DFT results

DFT-LDA gives SiV (space group P2₁3) (at the lattice parameters of CrSi) an electronic DOS in a window of about ±0.2 eV centered on the Fermi energy of 0.459 states/eV per atom.
DFT (r2SCAN) predicts that Ir₂MgTa (space group Fm3̄m) has an electronic DOS in a window of about ±0.2 eV centered on the Fermi energy of 0.887 states/eV per atom, an average band velocity magnitude at E_F of 3.285 10⁵ m/s, a Drude ħω_p (rms average over x, y and z) of 4.594 eV and a ⟨ρλ⟩ (orientational average) of 9.277 10⁻¹⁶ Ω m².
hybrid DFT (HSE06) predicts that ReSi (space group P213) has an electronic DOS in a window of about ±0.2 eV centered on the Fermi energy of 0.455 states/eV per atom.
HISS predicts that Ge₄PbSn (space group Imm2) (at 3 gigapascals) has an electronic DOS in a window of about ±0.2 eV centered on the Fermi energy of 0.024 states/eV per atom.
DFT-LDA gives AsAuC₂Ti₄ (space group P6̄m2) an electronic DOS in a window of about ±0.2 eV centered on the Fermi energy of 0.686 states/eV per atom.
DFT-LDA gives As₂CoLaRu (space group I4̄m2) an electronic DOS in a window of about ±0.2 eV centered on the Fermi energy of 0.566 states/eV per atom.
DFT (PBEsol) gives Al₃In (space group C2/m) an electronic DOS in a window of about ±0.2 eV centered on the Fermi energy of 0.432 states/eV per atom, an average band velocity magnitude at E_F of 12.29 10⁵ m/s, a Drude ħω_p (rms average over x, y and z) of 11.35 eV and a ⟨ρλ⟩ (orientational average) of 5.883 10⁻¹⁶ Ω m².
DFT-LDA predicts that La3YO (space group Pm-3m) (at 2 GPa) has an electronic DOS in a window of about ±0.2 eV centered on the Fermi energy of 0.748 states/eV per atom.
DFT-LDA predicts that MoPt (space group Pmma) (-1.6% biaxial strain in the (010) plane) has an electronic DOS in a window of about ±0.2 eV centered on the Fermi energy of 0.776 states/eV per atom and an average band velocity magnitude at E_F of 3.506 10⁵ m/s.
v2-sregTM predicts that Cu2Ga2S5 (space group P-3m1) (on the lattice of Mn2Ga2S5) (remark: doubtful) has an electronic DOS in a window of about ±0.2 eV centered on the Fermi energy of 0.505 states/eV per atom.
DFT (PBEsol) gives Ni₂ZnZr (space group P4/mmm) an electronic DOS in a window of about ±0.2 eV centered on the Fermi energy of 0.741 states/eV per atom, an average band velocity magnitude at E_F of 3.437 10⁵ m/s, a G_VRH of 29.69 GPa, a polycrystalline Young's modulus (Hill) of 83.59 GPa, a stiffness matrix element C11 of 152.6 GPa and a stiffness matrix element C12 of 141.0 GPa.
DFT (r2SCAN) predicts that TaW3Mo4 (space group Pmmm) (-1.5% biaxial strain in the (100) plane) has an electronic DOS in a window of about ±0.2 eV centered on the Fermi energy of 0.466 states/eV per atom and an average in-plane stress (tensile positive) of -9.197 GPa.